Crystal	Symmetry	Theory	Reflection dip wavelength λ_dip [nm]	Reflectance R(λ_dip) [%]
TaRu2	Cmmm, no. 65	r2SCAN	610	56
Y2Co3Ru	R-3m	r2SCAN	620	56
YMgHg2	Fm-3m, no. 225	r2SCAN	400	55
MgAg7	Fm-3m, no. 225	r2SCAN	390	33
BaAg2As2	I4/mmm	r2SCAN	440	38
MoNiP2	P63/mmc	r2SCAN	720	47
Au2In3Al	P-4m2, no. 115	r2SCAN	650	47
HfPd2Zn	P4/mmm, no. 123	r2SCAN	400	33